DFT results

formula	symmetry	case	theory	e²qQ/h for ¹⁷O [MHz]	atomic spin population (Voronoi partitioning) [electrons]
quartz (SiO2)	P3221	substitutional C on the Si site paired with a Na interstitial, charge 0, spin 1/2, about C1 symmetry, nucleus: O with 1 C at 1.32 Å and 1 Si at 1.61 Å, 1.32 Å from the atom with the most spin	r2SCAN on HSE06 geometries	-10.1	0.086